First-principles data

Compound & Symmetry & Theory & Average volume per atom [A^3/atom] \\
\hline
intermetallic NiCdIn4 & #140 & r2SCAN & 21.4 \\